Computed values

formula  symmetry  method  remark  electron band mass [m0]
SrPbN2  I-42d  DFT-r2SCAN  -  0.23
Ca2ZnO3  P21/m  DFT-r2SCAN  -  0.38
CsPSSe2  Immm  DFT-r2SCAN  doubtful  0.91
CaV2PdO8  P-3  DFT-PBEsol  doubtful  2.90